1. RuMg2H4 [Cmcm, orthorhombic], Mn dopant on a Ru site (Mn_Ru), 1 in 8: revPBE0 theoretical max. energy gap near EF 2.381 eV, theoretical energy gap between occupied and unoccupied states 2.381 eV, total magnetic moment per cell 1 μ_B, max. atomic spin moment ms 0.936 μ_B
2. AgIn5 [Cmmm], (010) surface, 6.5 Å film: LDA theoretical energy gap 0.00 eV